Simulation summary

- MgPbZn₂Te₄ (space group Amm2, #38): r2SCAN meta-GGA ΔHf -0.5 eV per atom